Calculated properties

Formula & Space group & Case & Theory & Remark & Result \\
\hline
InPd3 & Fm-3m & in the Pd3Al lattice & HSE06 & - & electronic density of states near the Fermi level (within about 0.2 eV) 0.268 states/eV per atom; Fermi-surface average of vF 9.681 10⁵ m/s \\
AlWTiC & P-6m2 & under uniaxial strain of -1% in the [1-100] direction & PBEsol & - & electronic density of states near the Fermi level (within about 0.2 eV) 0.543 states/eV per atom; strain-induced change in total energy 1.256 meV per atom; σ_uniaxial (tensile > 0) -2.988 GPa \\
Co3MoSi2 & P4/mmm & - & PBEsol+SOC & - & electronic density of states near the Fermi level (within about 0.2 eV) 0.751 states/eV per atom; maximum local spin moment 0.527 μB; magnitude of the largest atomic orbital magnetic moment 0.013 μB \\
Zr4CoNiGe2Si2 & Cm & - & r²SCAN+rVV10 & - & electronic density of states near the Fermi level (within about 0.2 eV) 0.536 states/eV per atom \\
AgSn2InTe4 & P2/m & +1.5% biaxial strain in the (100) plane & HSE06 & - & electronic density of states near the Fermi level (within about 0.2 eV) 0.314 states/eV per atom \\
GeSc2Se2Te2 & R-3m & - & r²SCAN & - & electronic density of states near the Fermi level (within about 0.2 eV) 0.702 states/eV per atom \\
Ag2Se3 & Immm & in the Ag2Te3 lattice & LDA & - & electronic density of states near the Fermi level (within about 0.2 eV) 0.658 states/eV per atom \\
alpha-BiLi & - & - & PBEsol & - & electronic density of states near the Fermi level (within about 0.2 eV) 0.319 states/eV per atom; Fermi-surface average of vF 13.67 10⁵ m/s \\
GaTa2Se2 & R-3m & (0001) in-plane biaxial strain of +0.75% & LDA & - & electronic density of states near the Fermi level (within about 0.2 eV) 0.448 states/eV per atom \\
Cu2Fe3Ir3 & Cmmm & (001) in-plane biaxial strain of -3.6% & r²SCAN & - & electronic density of states near the Fermi level (within about 0.2 eV) 0.657 states/eV per atom; spin polarisation of the electronic states near the Fermi level -15.39 %; maximum local spin moment 2.992 μB \\
Hg4PbS3Se2 & C2/m & in the PbCd4S3Se2 lattice & LDA & - & electronic density of states near the Fermi level (within about 0.2 eV) 0.125 states/eV per atom \\
Ni4PtPdB2 & Amm2 & (001) in-plane biaxial strain of +0.8% & WC & - & electronic density of states near the Fermi level (within about 0.2 eV) 0.672 states/eV per atom \\
Nb3Zr2W3 & Immm & +2.4% shear strain between [100] and [001] & PBEsol & - & electronic density of states near the Fermi level (within about 0.2 eV) 1.071 states/eV per atom; strain-induced change in total energy 1.582 meV per atom; shearing stress 1.215 GPa \\
FeRh5 & P4/mmm & - & rMS-RPBEl & not the ground state & electronic density of states near the Fermi level (within about 0.2 eV) 1.188 states/eV per atom; spin polarisation of the electronic states near the Fermi level 2.36 %; maximum local spin moment 2.798 μB \\
AlFeSc2C & P4/mmm & under 6 GPa & r²SCAN+rVV10 & - & electronic density of states near the Fermi level (within about 0.2 eV) 0.466 states/eV per atom \\
Ga5CoLu & P4/mmm & - & LDA & - & electronic density of states near the Fermi level (within about 0.2 eV) 0.293 states/eV per atom \\
Al5Mo4Ir & P4/mmm & - & LDA & - & electronic density of states near the Fermi level (within about 0.2 eV) 0.645 states/eV per atom \\
Fe3Sr2O5 & Cmmm & - & PBEsol & - & electronic density of states near the Fermi level (within about 0.2 eV) 0.642 states/eV per atom; spin polarisation of the electronic states near the Fermi level -54.80 %; maximum local spin moment 2.830 μB \\
ZrMo2Se5Te & P3m1 & - & LDA & - & electronic density of states near the Fermi level (within about 0.2 eV) 0.404 states/eV per atom \\
Ru2PtCoSi5 & P3m1 & in the CoPtNi2Si5 lattice & LDA & - & electronic density of states near the Fermi level (within about 0.2 eV) 0.547 states/eV per atom \\
SbAl3N2P2 & P3m1 & - & PBEsol+D3(BJ) & - & electronic density of states near the Fermi level (within about 0.2 eV) 0.190 states/eV per atom \\
Ta2Zr2C3 & C2/m & - & OFR2 & - & electronic density of states near the Fermi level (within about 0.2 eV) 0.294 states/eV per atom \\
AgY2 & P-62m & under 1 GPa & LAK & - & electronic density of states near the Fermi level (within about 0.2 eV) 0.624 states/eV per atom \\
Bi4AgNi & P4/mmm & - & r²SCAN & - & electronic density of states near the Fermi level (within about 0.2 eV) 0.405 states/eV per atom \\